At the r²SCAN+rVV10 level, P substituting for Al in ScAlO3 perovskite [Pnma] (1 in 8) shows a substitution energy E$_{sub}$ of 7.58 eV.

At the GGA-PBEsol level, substitutional Ag on the Rh site (AgRh) in cubic PtRhFeMg [F$\bar{4}$3m] (1 in 8) shows a substitution energy E$_{sub}$ of 0.83 eV.